DFT results

[RPBE] W2MoO9 (Cmmm, #65): volume = 15 A^3/atom
[DFT (PBEsol)] TlPbI2Br (P2_1/m, #11): total-energy difference E − E_Pmmm = -35.21 meV per atom, directionally averaged hole effective mass (harmonic mean) = 0.338 m₀